[r²SCAN] SrMg₂Ag₃ (P6/mmm): average Sr Bader charge = 1.34 e, average Mg Bader charge = 1.37 e, average Ag Bader charge = -1.36 e
[r²SCAN+rVV10] Ba2Sr2Sb3 (C2/m): average Ba Bader charge = 1.28 e, average Sr Bader charge = 1.36 e, average Sb Bader charge = -1.76 e
[r²SCAN+rVV10] C₂₂H₃₈N₂O₆S₂ (P1̄): average C Bader charge = 0.02 e, average H Bader charge = 0.09 e, average O Bader charge = -1.41 e, average N Bader charge = -1.10 e, average S Bader charge = 3.40 e
[r²SCAN] Zn₃SnS₂F₆ (P3̄m1): average Zn Bader charge = 1.15 e, average Sn Bader charge = 2.83 e, average S Bader charge = -0.81 e, average F Bader charge = -0.78 e
[r²SCAN] PdAgZn₁₄ (P4/mmm): average Pd Bader charge = -0.62 e, average Ag Bader charge = -0.34 e, average Zn Bader charge = 0.07 e
[r²SCAN] La₂Si (C2/m): average La Bader charge = 0.77 e, average Si Bader charge = -1.54 e
[r²SCAN+rVV10] Rb3Nd2TbS6 (C2/m): average Rb Bader charge = 0.80 e, average Nd Bader charge = 1.96 e, average Tb Bader charge = 1.97 e, average S Bader charge = -1.38 e
[r²SCAN] KCaHfSbO₆ (F4̄3m): average K Bader charge = 0.83 e, average Ca Bader charge = 1.67 e, average Hf Bader charge = 2.72 e, average Sb Bader charge = 3.15 e, average O Bader charge = -1.39 e
[r²SCAN+rVV10] Sr₂RhGa (R3m): average Sr Bader charge = 0.92 e, average Rh Bader charge = -1.56 e, average Ga Bader charge = -0.29 e
[r²SCAN+rVV10] Ba3FeS5 (Pnma): average Ba Bader charge = 1.49 e, average Fe Bader charge = 1.12 e, average S Bader charge = -1.12 e
[r²SCAN+rVV10] Sr₃Al₂Sb₄ (C2/m): average Sr Bader charge = 1.41 e, average Al Bader charge = 1.54 e, average Sb Bader charge = -1.83 e
[r²SCAN+rVV10] C₃₈H₃₂F₂N₂Si₂ (P1̄): average N Bader charge = -0.55 e, average H Bader charge = 0.05 e, average Si Bader charge = 3.03 e, average C Bader charge = -0.13 e, average F Bader charge = -0.88 e